Calculated properties

clean (0001) surface of ruthenium, C atom (bonded to 2 H, C and S) of intact adsorbed EtSH, 0.99 nm⁻² coverage
functional: r²SCAN ΔSCF on r²SCAN+rVV10 geometries
remark: its lab check passed, but had no case like this; at best metastable, as a reacted form is lower
binding energy E_b of the carbon 1s level with respect to the Fermi energy after calibration to one experimental line: 285.02 eV